According to DFT (PBE), Mo₃Al (space group Immm) has a density of electronic states g(E) within roughly 0.2 eV on either side of the Fermi level of 0.752 states/eV per atom and a ⟨vF⟩ of 3.782 10⁵ m/s.